1. CdHg3Zn3Te7 in R3m, under biaxial strain of -2.4% in the (0001) plane: r2SCAN strain normal to the (0001) plane 1.747 %
2. Mn5CoNi in R3m, -2% biaxial strain in the (0001) plane: r2SCAN strain normal to the (0001) plane 1.069 %
3. Cr2MoVN4 in P-6m2, under biaxial strain of -1.5% in the (0001) plane: r2SCAN strain normal to the (0001) plane 0.724 %
4. Ga4B3As7 in R3m, under biaxial strain of +2% in the (0001) plane: HSE06 strain normal to the (0001) plane -0.695 %
5. ZrSnPtS6 in P3m1, under biaxial strain of +1% in the (0001) plane: HSE06+D3 strain normal to the (0001) plane -0.784 %
6. ordered Sn0.1875Ge0.75Si0.0625 in R3m, under biaxial strain of +1.6% in the (0001) plane: r2SCAN strain normal to the (0001) plane -0.654 %
7. 21H-silicon carbide, under biaxial strain of +1% in the (0001) plane: HSE06 strain normal to the (0001) plane -0.199 %
8. TiVSn2S8 in P-3m1, under biaxial strain of -1.2% in the (0001) plane: rVV10 strain normal to the (0001) plane 1.040 %
9. La6CoSn2 in P-62m, -0.75% biaxial strain in the (0001) plane: r2SCAN strain normal to the (0001) plane 0.812 %
10. NiB4 in R-3m, under biaxial strain of +0.8% in the (0001) plane: r2SCAN strain normal to the (0001) plane -0.486 %
11. MgSc2N in P63/mmc, under biaxial strain of -1.5% in the (0001) plane: r2SCAN strain normal to the (0001) plane 0.485 %
12. 1T-PtSe2 in P-3m1, +0.75% biaxial strain in the (0001) plane: r2SCAN+D3(BJ) strain normal to the (0001) plane -1.874 %